[DFT (PBE)] SnSeTe, freestanding sheet: DOS within ~0.4 eV of E_F = 0.378 states/eV per atom